Calculated properties

HSE gives an added P atom (bonded to 2 Si at 2.20 to 2.21 Å with an angle of 104°; 0.4 Å into the Si from the interface) at a Si dangling bond (backed by two Si and one O) with P in place of the Si (charge -2; 0.4 Å into the Si from the interface) in a stack of HfO2 film on the Si(001) substrate (remark: one small model of the interface; includes a wider rearrangement of the stack) an intrinsic-atomic-orbital (IAO) charge of P (ground state) of -0.53 e.